First-principles data

Formula, Space group, Theory, Remark, Result
KLiNi6Sb2O12, C2/m, r2SCAN+U, -, mean specific surface energy of the Wulff polyhedron 0.68 J/m^2; surface area fraction of the dominant form on the equilibrium crystal shape 55 %; flatness of the crystal's equilibrium form 2.85; elongation of the Wulff shape 1.02; particle sphericity from the Wulff construction 0.76; ΔEf (5 nm particle) -1.418 eV per atom
Nd2CoNiSi2, No. 115, r2SCAN+rVV10, -, mean specific surface energy of the Wulff polyhedron 1.17 J/m^2; surface area fraction of the dominant form on the equilibrium crystal shape 47 %; flatness of the crystal's equilibrium form 2.06; elongation of the Wulff shape 1; particle sphericity from the Wulff construction 0.83; ΔEf (5 nm particle) -0.520 eV per atom
Bi2Si3O9, P63/m, r²SCAN, with most of the surface rearranged, mean specific surface energy of the Wulff polyhedron 0.65 J/m^2; surface area fraction of the dominant form on the equilibrium crystal shape 72 %; flatness of the crystal's equilibrium form 1.58; elongation of the Wulff shape 1; particle sphericity from the Wulff construction 0.89; ΔEf (5 nm particle) -2.371 eV per atom
Rb2Ca3Si4Te4O24, R-3, r2SCAN+rVV10, -, mean specific surface energy of the Wulff polyhedron 0.51 J/m^2; surface area fraction of the dominant form on the equilibrium crystal shape 72 %; flatness of the crystal's equilibrium form 5.12; elongation of the Wulff shape 1; ΔEf (5 nm particle) -2.171 eV per atom
Nb3MoN5, Cm, r²SCAN, -, mean specific surface energy of the Wulff polyhedron 1.32 J/m^2; surface area fraction of the dominant form on the equilibrium crystal shape 35 %; flatness of the crystal's equilibrium form 1.08; elongation of the Wulff shape 1.02; particle sphericity from the Wulff construction 0.81; ΔEf (5 nm particle) -0.886 eV per atom
A15 Ta3Ge, -, PBEsol, -, mean specific surface energy of the Wulff polyhedron 2.18 J/m^2; flatness of the crystal's equilibrium form 1; elongation of the Wulff shape 1; particle sphericity from the Wulff construction 0.96; ΔEf (5 nm particle) 0.082 eV per atom
Y3Pd20Ge6, No. 225, r²SCAN, -, mean specific surface energy of the Wulff polyhedron 1.26 J/m^2; flatness of the crystal's equilibrium form 1; elongation of the Wulff shape 1; particle sphericity from the Wulff construction 0.92; ΔEf (5 nm particle) -0.509 eV per atom
Zr3Zn3N, No. 227, r²SCAN, -, mean specific surface energy of the Wulff polyhedron 1.89 J/m^2; flatness of the crystal's equilibrium form 1; elongation of the Wulff shape 1; particle sphericity from the Wulff construction 0.98; ΔEf (5 nm particle) -0.621 eV per atom
BaO, No. 194, PBEsol, -, mean specific surface energy of the Wulff polyhedron 0.56 J/m^2; surface area fraction of the dominant form on the equilibrium crystal shape 51 %; flatness of the crystal's equilibrium form 1; elongation of the Wulff shape 1.13; particle sphericity from the Wulff construction 0.94; ΔEf (5 nm particle) -2.502 eV per atom
Mn3FeRh4PdHg3, No. 25, r²SCAN, -, mean specific surface energy of the Wulff polyhedron 0.74 J/m^2; surface area fraction of the dominant form on the equilibrium crystal shape 65 %; flatness of the crystal's equilibrium form 3.67; elongation of the Wulff shape 1; particle sphericity from the Wulff construction 0.70; ΔEf (5 nm particle) -0.138 eV per atom
TiSiS, P4/nmm, r2SCAN+rVV10, -, mean specific surface energy of the Wulff polyhedron 1.04 J/m^2; surface area fraction of the dominant form on the equilibrium crystal shape 49 %; flatness of the crystal's equilibrium form 2.29; elongation of the Wulff shape 1; particle sphericity from the Wulff construction 0.81; ΔEf (5 nm particle) -0.967 eV per atom
MgZrHgB3, No. 164, r²SCAN, -, mean specific surface energy of the Wulff polyhedron 1.14 J/m^2; surface area fraction of the dominant form on the equilibrium crystal shape 57 %; flatness of the crystal's equilibrium form 2.92; elongation of the Wulff shape 1; particle sphericity from the Wulff construction 0.77; ΔEf (5 nm particle) -0.434 eV per atom
InSe, Pnnm, r2SCAN+rVV10, -, mean specific surface energy of the Wulff polyhedron 0.52 J/m^2; surface area fraction of the dominant form on the equilibrium crystal shape 47 %; flatness of the crystal's equilibrium form 1.18; elongation of the Wulff shape 1.39; particle sphericity from the Wulff construction 0.92; ΔEf (5 nm particle) -0.527 eV per atom
NaLi2Sr8Cu2Si4Cl5, No. 166, r2SCAN+rVV10, -, mean specific surface energy of the Wulff polyhedron 0.62 J/m^2; surface area fraction of the dominant form on the equilibrium crystal shape 40 %; flatness of the crystal's equilibrium form 1.81; elongation of the Wulff shape 1; particle sphericity from the Wulff construction 0.88; ΔEf (5 nm particle) -1.130 eV per atom
Ta8Si9As7, No. 99, r²SCAN, -, mean specific surface energy of the Wulff polyhedron 1.56 J/m^2; surface area fraction of the dominant form on the equilibrium crystal shape 35 %; flatness of the crystal's equilibrium form 1.66; elongation of the Wulff shape 1; particle sphericity from the Wulff construction 0.89; ΔEf (5 nm particle) -0.320 eV per atom
La7C36O6, No. 162, r2SCAN+rVV10, -, mean specific surface energy of the Wulff polyhedron 1.06 J/m^2; surface area fraction of the dominant form on the equilibrium crystal shape 52 %; flatness of the crystal's equilibrium form 3.92; elongation of the Wulff shape 1; particle sphericity from the Wulff construction 0.69; ΔEf (5 nm particle) -0.664 eV per atom